compound & space group & system & theory & migration energy for three-dimensional diffusion [eV] \\
\hline
wurtzite MgSe & P63mc & Mg migration by the vacancy mechanism, charge: 2, path: the easiest that leads in all three directions & r2SCAN+rVV10 on a learned potential's paths & 1.04 \\
Sc₅GeS₄ & No. 87 & sulfur diffusion via vacancies, path: the easiest that leads in all three directions & r2SCAN on a learned potential's paths & 3.14 \\
cadmium zinc selenide (CdZn₄Se₅) & No. 160 & diffusion of interstitial zinc, ion charge: 2, path: the easiest that leads in all three directions & r2SCAN on a learned potential's paths & 1.54 \\
ZnMoO4 & P2/c & O migration by the vacancy mechanism, charge: -2, path: the easiest that leads in all three directions & r2SCAN on a learned potential's paths & 2.14 \\
Tb-Hf-Al compound Tb₄HfAl₁₅ & No. 166 & aluminum diffusion via vacancies, path: the easiest that leads in all three directions & r2SCAN on a learned potential's paths & 0.91 \\
B-Nb2O5 & C2/c & O migration by the vacancy mechanism, charge: -2, path: the easiest that leads in all three directions & r2SCAN on a learned potential's paths & 1.60 \\
Sb2Se2S & R-3m & Sb migration by the vacancy mechanism, charge: 3, path: the easiest that leads in all three directions & r2SCAN+rVV10 on a learned potential's paths & 1.36 \\
Ca2Ga2O5 & Ima2 & Ca migration by the vacancy mechanism, charge: 2, path: the easiest that leads in all three directions & r2SCAN on a learned potential's paths & 1.84 \\
Mg-Ir-Sn compound Mg₂IrSn & No. 194 & diffusion of interstitial magnesium, path: the easiest that leads in all three directions & r2SCAN on a learned potential's paths & 2.02 \\
Ca-Pd-Bi compound Ca₆Pd₂Bi & No. 71 & calcium diffusion via vacancies, path: the easiest that leads in all three directions & r2SCAN on a learned potential's paths & 0.68 \\
barium yttrium oxide (BaY₂O₄) & No. 62 & oxygen diffusion via vacancies, ion charge: -2, path: the easiest that leads in all three directions & r2SCAN on a learned potential's paths & 1.46 \\
MgCd3Te4 & P-43m & Te migration by the interstitial mechanism, path: the easiest that leads in all three directions & r2SCAN+rVV10 on a learned potential's paths & 0.36 \\
niobium nickel boride (NbNiB) & No. 63 & boron diffusion via vacancies, path: the easiest that leads in all three directions & r2SCAN on a learned potential's paths & 4.72 \\
zirconium platinum silicide (ZrPtSi) & No. 62 & diffusion of interstitial platinum, path: the easiest that leads in all three directions & r2SCAN on a learned potential's paths & 1.66 \\
Ba₃SiS₅ & No. 62 & barium diffusion via vacancies, ion charge: 2, path: the easiest that leads in all three directions & r2SCAN+rVV10 on a learned potential's paths & 1.41 \\
La-Ag-Sn compound La₃Ag₂Sn & No. 65 & lanthanum diffusion via vacancies, path: the easiest that leads in all three directions & r2SCAN on a learned potential's paths & 0.57 \\
strontium copper oxide (SrCu₂O₃) & No. 65 & oxygen diffusion via vacancies, ion charge: -2, path: the easiest that leads in all three directions & r2SCAN on a learned potential's paths & 1.90 \\
sodium beryllium fluoroborate (NaBe₂(BO₃)F₂) & No. 5 & sodium diffusion via vacancies, ion charge: 1, path: the easiest that leads in all three directions & r2SCAN on a learned potential's paths & 4.50 \\
Yb-Cr-Al compound YbCr₂Al₂₀ & No. 227 & diffusion of interstitial aluminum, path: the easiest that leads in all three directions & r2SCAN on a learned potential's paths & 0.20 \\
Heusler Ni₂HfAl & No. 225 & diffusion of interstitial nickel, path: the easiest that leads in all three directions & r2SCAN on a learned potential's paths & 0.12 \\
CuAl2-type diiron boride & - & iron diffusion via vacancies, path: the easiest that leads in all three directions & r2SCAN on a learned potential's paths & 1.85 \\
diyttrium carbide electride & No. 166 & yttrium diffusion via vacancies, path: the easiest that leads in all three directions & r2SCAN+rVV10 on a learned potential's paths & 2.72 \\
alpha-germanium monosulfide & - & germanium diffusion via vacancies, ion charge: 2, path: the easiest that leads in all three directions & r2SCAN+rVV10 on a learned potential's paths & 1.32 \\
cubic antiperovskite Ca₃GeO & - & diffusion of interstitial calcium, ion charge: 2, path: the easiest that leads in all three directions & r2SCAN on a learned potential's paths & 0.36 \\
strontium iridium oxide (Sr₃IrO₆) & No. 148 & strontium diffusion via vacancies, ion charge: 2, path: the easiest that leads in all three directions & r2SCAN on a learned potential's paths & 1.28 \\
rhombohedral bismuth(III) telluride & No. 166 & tellurium diffusion via vacancies, ion charge: -2, path: the easiest that leads in all three directions & r2SCAN+rVV10 on a learned potential's paths & 1.35 \\
chalcopyrite silver aluminium selenide & - & diffusion of interstitial silver, ion charge: 1, path: the easiest that leads in all three directions & r2SCAN on a learned potential's paths & 0.07 \\
InZr2Te4 & P2/m & Te migration by the vacancy mechanism, path: the easiest that leads in all three directions & r2SCAN+rVV10 on a learned potential's paths & 2.77 \\
Zn2TeSe & P-4m2 & Zn migration by the interstitial mechanism, charge: 2, path: the easiest that leads in all three directions & r2SCAN+rVV10 on a learned potential's paths & 0.66 \\
scandium cobalt silicide (Sc₃Co₂Si₃) & No. 63 & diffusion of interstitial scandium, path: the easiest that leads in all three directions & r2SCAN on a learned potential's paths & 2.92 \\
Nb3Te & Pm-3n & Nb migration by the vacancy mechanism, path: the easiest that leads in all three directions & r2SCAN on a learned potential's paths & 3.02 \\
Cu₂MgGeSe₄ & No. 121 & diffusion of interstitial copper, ion charge: 1, path: the easiest that leads in all three directions & r2SCAN on a learned potential's paths & 0.39 \\